| Formula | Space group | Case | experiment | Method | Result |
|---|---|---|---|---|---|
| SnTe₅ | Cmcm | - | - | PBE+D3(BJ) | density 6.573 g/cm³; mean distance to the nearest neighbour 3.047 Å; lattice constant a 4.194 Å; lattice constant b 15.08 Å; lattice constant c 12.09 Å; mean distance from the Sn site to its 8 nearest neighbours 3.231 Å |
| YAl₂BSb₄ | P3m1 | - | - | DFT-PBE | density 4.491 g/cm³; mean distance to the nearest neighbour 2.589 Å; lattice constant a 4.258 Å; lattice constant c 15.09 Å; mean distance from the Y site to its 4 nearest neighbours 2.965 Å |
| RhCo | R3̄m | - | - | DFT-PBE | density 10.59 g/cm³; mean distance to the nearest neighbour 2.596 Å; lattice constant a 2.641 Å; lattice constant c 12.61 Å; mean distance from the Rh site to its 12 nearest neighbours 2.619 Å |
| La₂Mn₂I | P6̄m2 | - | - | DFT-PBEsol | density 6.989 g/cm³; mean distance to the nearest neighbour 2.808 Å; lattice constant a 3.898 Å; lattice constant c 9.293 Å; mean distance from the Mn site to its 3 nearest neighbours 2.250 Å |
| Sr₂HfTiO₆ | C2/m | - | - | DFT-PBEsol | density 6.546 g/cm³; mean distance to the nearest neighbour 2.084 Å; lattice constant a 9.730 Å; lattice constant b 5.627 Å; lattice constant c 5.657 Å; β of the conventional cell 125.4 ° |
| ZrSSe | R3m | - | - | r²SCAN+D3(BJ) | density 4.661 g/cm³; mean distance to the nearest neighbour 2.623 Å; lattice constant a 3.626 Å; mean distance from the Zr site to its 6 nearest neighbours 2.646 Å |
| MgCdTe₂ | P3m1 | - | - | DFT-PBEsol | density 4.809 g/cm³; mean distance to the nearest neighbour 2.797 Å; lattice constant a 4.576 Å; lattice constant c 22.39 Å; mean distance from the Te site to its 4 nearest neighbours 2.801 Å |
| Sc₂SSe₂ | P6̄m2 | - | - | DFT-PBE | density 3.655 g/cm³; mean distance to the nearest neighbour 2.625 Å; lattice constant a 4.121 Å; lattice constant c 8.645 Å; mean distance from the Sc site to its first shell of neighbours 2.691 Å |
| Zr3VC4 | Pm-3m | +1% biaxial strain in the (110) plane | - | DFT (r2SCAN) | density 6.275 g/cm³; mean distance to the nearest neighbour 2.304 Å; shortest distance from Zr to its first shell of neighbours 2.304 Å; longest distance from Zr to its first shell of neighbours 2.322 Å; strain normal to the (110) plane -0.495 % |
| GeBi₂Se₂Te₂ | R3m | - | - | rev-vdW-DF2 | density 7.168 g/cm³; mean distance to the nearest neighbour 2.925 Å; lattice constant a 4.236 Å; lattice constant c 40.41 Å; mean distance from the Bi site to its 6 nearest neighbours 3.070 Å |
| InYAl2N4 | Cm | - | - | DFT-PBEsol | density 4.853 g/cm³; mean distance to the nearest neighbour 1.962 Å; lattice constant a 12.48 Å; lattice constant b 3.366 Å; lattice constant c 5.749 Å; β of the conventional cell 117.3 ° |
| PtAu | Fd3̄m | - | - | DFT-PBEsol | density 20.32 g/cm³; mean distance to the nearest neighbour 2.830 Å; lattice constant a 8.003 Å |
| cubic NbN | - | - | density = 8.47 g/cm³ (δ, cubic, B1 (rock-salt), calculated from X-ray lattice constants), a = 4.389 Å (rocksalt) | DFT-PBEsol | density 8.464 g/cm³; lattice constant a 4.378 Å; mean distance from the Nb site to its 6 nearest neighbours 2.189 Å |
| PbFCl | F4̄3m | - | PbFCl (matlockite, P4/nmm): density = 7.12 g/cm³ (specific gravity) | DFT (LDA) | density 6.644 g/cm³; mean distance to the nearest neighbour 2.769 Å; lattice constant a 6.395 Å; mean distance from the Pb site to its 8 nearest neighbours 2.769 Å |
| WNb | Cmmm | - | - | DFT-PBEsol | density 14.01 g/cm³; mean distance to the nearest neighbour 2.769 Å; lattice constant a 3.195 Å; lattice constant b 4.524 Å; lattice constant c 4.537 Å; mean distance from the Nb site to its 8 nearest neighbours 2.772 Å |
| Li₂VS₂ | P4̄m2 | - | - | DFT-PBE | density 2.308 g/cm³; mean distance to the nearest neighbour 2.428 Å; lattice constant a 4.041 Å; lattice constant c 5.680 Å; mean distance from the S site to its 6 nearest neighbours 2.448 Å |